DFT-r2SCAN gives CaPt5 (space group #191) a near-Fermi-level density of states (DOS, window half-width ≈ 0.2 eV) of 0.539 states/eV per atom.

DFT-r2SCAN predicts that Pt3Th (space group #221) has a near-Fermi-level density of states (DOS, window half-width ≈ 0.2 eV) of 0.523 states/eV per atom, a Fermi velocity averaged over the Fermi surface of 2.175 10⁵ m/s, a Voigt–Reuss–Hill shear modulus of 45.33 GPa, an isotropic Young's modulus in the Voigt–Reuss–Hill (VRH) scheme of 125.9 GPa, a C11 of 260.3 GPa and a C12 of 152.3 GPa.

PBE+rVV10L gives AgCuAu2Sn2 (space group Immm) (+0.75% uniaxial strain along [001]) a near-Fermi-level density of states (DOS, window half-width ≈ 0.2 eV) of 0.357 states/eV per atom.

DFT (LDA) gives Al2Ga2N3As (space group P3m1) a near-Fermi-level density of states (DOS, window half-width ≈ 0.2 eV) of 0.144 states/eV per atom.